willemite-II silicon nitride, O atom occupying a N lattice site (O_N), 6.25% O-doped by DFT (PBE) -> lattice parameter along the a axis 6.509 angstrom, average distance from the impurity site to the 3 nearest atoms 1.836 angstrom, change in cell volume per atom 0.957 %
(100) AlPb surface in C2/m, t_film = 5.3 Å by DFT (PBEsol) -> surface energy σ 0.48 J/m^2